Simulation summary

formula & symmetry & theory & magnetic moment per atom [Bohr magnetons per atom] & lab value \\
\hline
Li5Fe5Ti2O12 & P1 & DFT (r2SCAN) & 0.1 & - \\
spinel CoFe2O4 & Fd-3m & r2SCAN+U & 1.0 & saturation moment per atom = 0.529 μB (inverse spinel, extrapolated to 0 K) \\
ordered Sr0.5Ca0.5Te & R-3m & DFT (r2SCAN) & 0.0 & - \\
LiMgAlH6 & P321 & r2SCANh & 0.0 & - \\
Ca9Cu2Zn4O14 & C2/m & hybrid DFT (HSE06) & 0.0 & - \\
Gd2S3-type Sc2O3 & - & DFT (r2SCAN) & 0.0 & - \\
Na8Al6Si6O25 & R3 & hybrid DFT (HSE06) & 0.0 & - \\
Hg4SiS6 & Cc & DFT (r2SCAN) & 0.0 & - \\